Q: What does PBE0-D3(BJ)//ωB97X-D3(BJ) give for the gas-phase dissociative ionization e⁻ + GeH3(NEt2) → GeH3 + NEt2⁺ (rearranged) + 2 e⁻ (remark: not checked against measurements)?
A: The thermochemical threshold energy at 0 K is 7.97 eV.

Q: What does r²SCAN give for self-trapped holes (a peroxide at charge +2) in amorphous InGaZnO4 of low density (5.53 g/cm³) (on atoms within a few Å of an O site at the top of the valence band, originally bonded to Ga at 1.83 Å, Zn at 1.90 Å, Zn at 1.91 Å, Fermi level at the conduction band minimum, against the perfect film) (remark: a learned potential made the glass; not checked against measurements, and a related check on crystals missed; a single hole may be bound too weakly; one site in one model)?
A: The formation energy (charge +1) is 1.51 eV.

Task: estimate the transition-state theory on rev-vdW-DF2//r2SCAN+rVV10 result for the reaction Mo(NtBu)2(NMe2)2 → Mo(NtBu)2(NMe2)* + NMe2* (Mo(NtBu)2(NMe2)2 = bis(tert-butylimido)bis(dimethylamido)molybdenum) at a full inhibitor layer of 3-hexyne (bound by hexyne → C6H9* + ½ H2; 2.8 per nm²) on bare TiN(100) (1.78 nm² cell, gas at 10 Pa) (remark: not checked against measurements; a product has no bond to the surface, and might desorb; an unconfirmed saddle; its electronic state is in doubt; other bonds change too; the inhibitors move aside, over an unknown barrier; with estimated vibrations).
Answer: log10 of the reverse rate constant in s⁻¹ (250 °C) 0.7

Q: What does PBEsol on rescaled r2SCAN geometries give for O bound to the N vacancy in tantalum(III) nitride (P-6m2) (6 Ta and 8 N around O, counting N vacancy formation relative to pure N, O supplied by H2O with loss of H2) (remark: not checked against measurements)?
A: The solution energy (without zero-point energy) is 2.09 eV and the solution energy (with zero-point energy from r2SCAN) is 1.88 eV.